DFT (PBEsol) predicts that tetragonal Ba2N5Zr2 (P4/mmm) has an elastic constant C33 of 140.1 GPa, an elastic constant C44 of 53.02 GPa, a Poisson's ratio (Hill average) of 0.343, a longitudinal speed of sound in a polycrystal of 5.350 km/s, a transverse speed of sound in a polycrystal of 2.619 km/s and an elastic Debye temperature of 339.5 K.
DFT (PBEsol) gives tetragonal Al7Ir2Ni3Pt2 (P4/mmm) an elastic constant C33 of 234.4 GPa, an elastic constant C44 of 112.3 GPa, a Poisson's ratio (Hill average) of 0.325, a longitudinal speed of sound in a polycrystal of 5.433 km/s, a transverse speed of sound in a polycrystal of 2.764 km/s and an elastic Debye temperature of 392.6 K.
DFT (r2SCAN) predicts that hexagonal C4Ga4Si (P6_3mc) (at the lattice parameters of Al4SiC4) has an elastic constant C33 of 450.0 GPa, an elastic constant C44 of 118.5 GPa, a Poisson's ratio (Hill average) of 0.240, a longitudinal speed of sound in a polycrystal of 8.237 km/s, a transverse speed of sound in a polycrystal of 4.819 km/s and an elastic Debye temperature of 711.5 K.
DFT (PBEsol) gives hexagonal AlMg2Rh (P6_3/mmc) an elastic constant C33 of 105.7 GPa, an elastic constant C44 of 42.43 GPa, a Poisson's ratio (Hill average) of 0.306, a longitudinal speed of sound in a polycrystal of 5.744 km/s, a transverse speed of sound in a polycrystal of 3.037 km/s and an elastic Debye temperature of 390.4 K.
hybrid DFT (HSE06) predicts that rhombohedral Ag2AlCuSc4 (R-3m) has an elastic constant C33 of 166.5 GPa, an elastic constant C44 of 36.88 GPa, a Poisson's ratio (Hill average) of 0.297, a longitudinal speed of sound in a polycrystal of 5.151 km/s, a transverse speed of sound in a polycrystal of 2.765 km/s and an elastic Debye temperature of 342.1 K.
DFT (PBEsol) gives rhombohedral Cd2Mg2S3Te (R3m) an elastic constant C33 of 85.03 GPa, an elastic constant C44 of 12.06 GPa, a Poisson's ratio (Hill average) of 0.363, a longitudinal speed of sound in a polycrystal of 4.294 km/s, a transverse speed of sound in a polycrystal of 1.989 km/s and an elastic Debye temperature of 224.8 K.
DFT (PBEsol) gives tetragonal AlCu6Zr (P4/mmm) (at the lattice parameters of ZrPt6Al) an elastic constant C33 of 80.02 GPa, an elastic constant C44 of 36.62 GPa and a Poisson's ratio (Hill average) of 0.370.
DFT (r2SCAN) predicts that trigonal Co8NbTaW2 (P3m1) has an elastic constant C33 of 503.1 GPa, an elastic constant C44 of 101.5 GPa, a Poisson's ratio (Hill average) of 0.300, a longitudinal speed of sound in a polycrystal of 6.035 km/s, a transverse speed of sound in a polycrystal of 3.226 km/s and an elastic Debye temperature of 468.1 K.
DFT (PBEsol) gives alpha-Si3Ta5 (I4/mcm) an elastic constant C33 of 371.2 GPa, an elastic constant C44 of 98.81 GPa, a Poisson's ratio (Hill average) of 0.269, a longitudinal speed of sound in a polycrystal of 5.429 km/s, a transverse speed of sound in a polycrystal of 3.054 km/s and an elastic Debye temperature of 404.9 K.
hybrid DFT (HSE06) gives tetragonal OSeZn2 (P-4m2) an elastic constant C33 of 98.50 GPa, an elastic constant C44 of 39.24 GPa, a Poisson's ratio (Hill average) of 0.335, a longitudinal speed of sound in a polycrystal of 4.939 km/s, a transverse speed of sound in a polycrystal of 2.459 km/s and an elastic Debye temperature of 321.8 K.
hybrid DFT (HSE06) predicts that hexagonal Ga2Lu3RuZn3 (P-62m) (remark: doubtful) has an elastic constant C33 of 100.1 GPa, a Poisson's ratio (Hill average) of 0.312, a transverse speed of sound in a polycrystal of 1.952 km/s and an elastic Debye temperature of 242.9 K.
DFT (PBEsol) predicts that YScCu2O4 (P-3m1) has an elastic constant C33 of 331.2 GPa, an elastic constant C44 of 15.30 GPa and a Poisson's ratio (Hill average) of 0.372.
DFT (PBEsol) gives Ba2CN2H2 (P-3m1) an elastic constant C33 of 70.73 GPa, an elastic constant C44 of 2.92 GPa, a Poisson's ratio (Hill average) of 0.399, a longitudinal speed of sound in a polycrystal of 3.789 km/s, a transverse speed of sound in a polycrystal of 1.554 km/s and an elastic Debye temperature of 192.7 K.
DFT (r2SCAN) gives tetragonal Al3MoRu4 (P4/mmm) an elastic constant C33 of 426.1 GPa, an elastic constant C44 of 114.1 GPa, a Poisson's ratio (Hill average) of 0.281, a longitudinal speed of sound in a polycrystal of 6.822 km/s, a transverse speed of sound in a polycrystal of 3.764 km/s and an elastic Debye temperature of 522.7 K.
DFT (PBEsol) gives hexagonal CoMn5 (P-62m) an elastic constant C33 of 597.0 GPa, an elastic constant C44 of 153.4 GPa, a Poisson's ratio (Hill average) of 0.289, a longitudinal speed of sound in a polycrystal of 7.553 km/s, a transverse speed of sound in a polycrystal of 4.112 km/s and an elastic Debye temperature of 629.9 K.
DFT (LDA) gives rhombohedral La2Sb2Te3 (R-3m) an elastic constant C33 of 61.41 GPa, an elastic constant C44 of 12.66 GPa, a Poisson's ratio (Hill average) of 0.336, a longitudinal speed of sound in a polycrystal of 2.712 km/s, a transverse speed of sound in a polycrystal of 1.347 km/s and an elastic Debye temperature of 142.5 K.